First-principles data

Compound; Space group; Case; Functional; Remark; Result
rutile germanium dioxide; P4_2/mnm, tetragonal; Cd on the Ge site, with the pure elements as reservoirs; r²SCAN with HSE06 band edges + a polaron self-interaction correction; not checked against measurements; "defect formation energy at mid-gap 5.76 eV; ground-state defect charge for EF − EV = Eg/2 -1 e"
copper; Fm-3m, cubic; interstitial O paired with Co substituting for Cu, 108-site supercell, 3.14 Å apart, sharing 3 host neighbours, O beside 6 Cu; r²SCAN; -; "V_rel(pair) − ΣV_rel(isolated defects) -0.2 Å^3; max. displacement of a matrix atom 0.19 Å; QTAIM atomic charge q(Co) 0.20 e; shortest cobalt-copper distance 2.52 Å; displacement of Co from the ideal lattice site 0.04 Å; QTAIM atomic charge q(O) -1.14 e"
HZO; Pc, monoclinic; Al on the Hf site complexed with Y on the Hf site, polar orthorhombic phase, Hf and Zr in alternate (001) planes, charge -1, spin 1/2, about C1 symmetry; DD-PBE0 on HSE06 geometries; this charge is never the stable one; "combined contribution of all aluminum atoms to the net spin magnetisation -0.01 electrons; combined contribution of all hafnium atoms to the net spin magnetisation 0.00 electrons; combined contribution of all oxygen atoms to the net spin magnetisation 1.02 electrons; combined contribution of all yttrium atoms to the net spin magnetisation 0.00 electrons; combined contribution of all zirconium atoms to the net spin magnetisation -0.01 electrons"
YAl3N4; Cm, monoclinic; Re on the Al site, an ordered alloy, on the 2a site with 4 N neighbours at a mean 1.96 Å, in the growth that favours it most, with chemical potentials relative to the elements of 0 eV for Re and -2.23 eV for Al; r²SCAN with HSE06 band edges; "the host itself is unstable; the chemical potentials are unsure; not checked against measurements"; defect formation energy at mid-gap 2.18 eV
GeSe2 glass; -; reaction Ge-Se + HCl → Ge-Cl + H-Se of one molecule with one Ge-Se bond, lowest found in a search over such bonds; rev-vdW-DF2 on r²SCAN+rVV10 geometries; "the same calculation in r2SCAN+rVV10 missed its lab check on reaction energies; a learned potential made the glass"; energy of the product minus that of the free molecule plus the empty glass -0.36 eV
aqueous acid attack by H3O⁺ on cluster-modeled GaSb (Ga(OH)2(H2O)-SbH2) with hydrolytic Ga-Sb bond rupture; -; 3 further explicit waters, etchant at 1 mol/L, hydrolysis; PBE0-D3(BJ)/SMD//B3LYP-D4; "this method missed its lab check; includes the metal's uptake of water; the metal may hold too few waters"; free energy of the product complex with respect to the isolated reactants at 25 °C 20.8 kJ/mol
MoF6* dissociation to MoF5* + F* on CH3/Mo(110) with 3.6 CH3 species/nm²; -; 1.12 nm² cell; harmonic transition-state theory on rev-vdW-DF2; "this method missed its lab check on clean surfaces' barriers; any barrier to entering the layer is left out; the saddle is mainly another motion than the bond's breaking; may be too fast, as any rise to the separated fragments isn't counted; further bonds break past the saddle"; log10 of the reactive sticking coefficient at 300 °C, neglecting site blocking by the layer 0.0
Ga2O3 in the amorphous phase; -; "O atom (bonded to 3 Ga; 3.54 Å from the defect) at an O vacancy (charge 0; the missing O was bonded to 3 Ga; nearest metals Ga at 1.6 Å, Ga at 1.7 Å, Ga at 1.8 Å, Ga at 3.2 Å and Ga at 3.4 Å)"; HSE06 on r²SCAN geometries; "such values missed their lab check; a learned potential made the glass"; ¹⁷O quadrupole coupling C_Q (eQV_zz/h) 5.93 MHz
cubic diamond (carbon); -; Zr at a substitutional site, net spin 1 μB at charge +1 and 0 μB at charge 0; HISS + one-dimensional multiphonon theory with HSE06 coupling; "from an extrapolated curve; such values missed their lab check badly, and real capture can be far faster"; hole-capture cross section of the 0 charge state at room temperature, direct multiphonon process 3.8e-16 cm²
bare (001) surface of C54-TiSi2; -; "Mo atom (in C6MoO5; bonded to 6 C) of reacted Mo(CO)6 (split into C6MoO5 (on Si and Ti) and O (on Si and Ti)), coverage 0.64 per nm²"; r²SCAN+rVV10; "the thin slab distorts; the surface is metastable, as it has a lower form; other products may be lower"; "d_min(Mo–C) 2.01 Å; longest Mo-C bond distance 2.28 Å; height z (z = 0 at the top heavy atom of the adsorbate-free surface) 3.0 Å"
dititanium nitride; P4_2/mnm, tetragonal; migration of the Br interstitial; r²SCAN; "not checked against measurements; the small cell strains the saddle, raising its energy"; "diffusion barrier along [001] without ZPE correction 0.08 eV; migration energy Em along [001] including zero-point energy 0.07 eV"
amorphous oxide of In and Zn in the atomic ratio 1:5; -; "O atom (bonded to 4 Zn; 3.01 Å from the defect) at interstitial H (charge -1; as a hydroxyl; nearest metals Zn at 2.3 Å, Zn at 2.5 Å, Zn at 2.5 Å, Zn at 2.5 Å and In at 2.8 Å)"; HSE06 on r²SCAN geometries; "such values missed their lab check; a learned potential made the glass; it may ionize in a larger cell; metals trap two of the electrons, and in HSE06 such forms are almost never as stable as charge +1; includes a lasting rearrangement of the glass"; ¹⁷O quadrupole coupling C_Q (eQV_zz/h) 2.90 MHz
uncovered (0001) surface of the hexagonal phase of La2O3; -; ordered monolayer of C6H6O (R-OH → RO* + H*, R = phenyl, H* on a surface anion), 3.74 molecules per nm², 2 per cell; BEEF-vdW on rev-vdW-DF2 geometries; "not checked against measurements; includes a rearrangement of the surface"; energy of reaction per attached molecule starting from the unfunctionalised substrate and the gas (negative if downhill) -1.44 eV
hydroxylated α-Al2O3(0001), with 15.3 bridging OH per nm²; -; "band of the rock of CH3 bonded to C (mixed with the twist of CH2 bonded to C and Zn; the higher in wavenumber of 2 such; one mode per cell) at the reacting site after the step O-SiMe3* + ZnEt2 → O-ZnEt* + SiMe3Et (earlier: SiMe3(NMe2) binds at O-H and loses NMe2 as HNMe2), 1.4 nm² cell"; GGA-PBEsol; "not checked against measurements; another conformer than in r2SCAN+rVV10; the product may have lower forms"; IR intensity per cell with the field normal to the surface 0.0 km/mol
amorphous oxide of In and Ga in the atomic ratio 2:1; -; "In atom (bonded to 5 O and 1 H; to 6 O without the defect; 1.97 Å from the defect) at an O vacancy holding two H (charge +2; as one H on metal and a hydroxyl; the missing O was bonded to 4 In; nearest metals In at 2.1 Å, In at 2.2 Å, In at 2.5 Å, In at 2.6 Å and Ga at 3.6 Å)"; r²SCAN; "such values missed their lab check, which had only other elements; a learned potential made the glass"; "¹¹⁵In quadrupolar coupling constant C_Q 84 MHz; EFG asymmetry parameter η 0.33"
gas-phase protolysis Pt(CH3)(cod)Cl + HCl → Pt(cod)Cl2 + CH4; -; cod: 1,5-cyclooctadiene; r²SCAN-D4//ωB97X-D3(BJ); the same calculation in ωB97M-V missed its lab check on activation energies; enthalpic barrier at 298 K from infinitely separated reactants along the singlet reaction path 63.5 kJ/mol